At the r2SCAN level, NaI (Fm$\bar{3}$m, no. 225) shows a theoretical electronic band gap of 4.47 eV. Experimentally, NaI (Fm-3m) has a band gap of 5.9 eV (rock salt, mostly low-temperature values). At the r2SCAN level, a 2D sheet of SnTiS$_4$ (biaxial strain ε$_∥$ = +4.8%) shows a theoretical electronic band gap of 0.42 eV. According to PBEsol, ordered AlP$_{0.125}$As$_{0.75}$Sb$_{0.125}$ (Pmm2, no. 25) has a theoretical electronic band gap of 0.87 eV. According to AM05, ordered Mg$_{0.5}$Zn$_{0.5}$Se (P6$_3$mc, no. 186) ((0001) in-plane biaxial strain of +3.6%) has a theoretical electronic band gap of 1.55 eV. At the GW (G0W0@PBE) level, fluorite HfO$_2$ shows a theoretical electronic band gap of 5.29 eV. In the lab, HfO2 (monoclinic, P21/c) shows a band gap of 5.7 eV. At the B3LYP level, ZrO2 (P42/nmc) (+1.5% biaxial strain in the (110) plane) shows a theoretical electronic band gap of 5.95 eV. Experiment gives unstrained ZrO2 (tetragonal, P42/nmc) a band gap of 5.8 eV. At the PBEsol level, Mo$_2$WNb (Pm, no. 6) ((001) in-plane biaxial strain of +1%) shows a theoretical electronic band gap of 0.00 eV. At the PBE level, SnAgPtSb (Pmn2$_1$, no. 31) shows a theoretical electronic band gap of 0.00 eV.